Calculated properties

C10H14N2O5 (space group P1, #1) by r²SCAN+rVV10 -> mean electron mass 17.00 m_e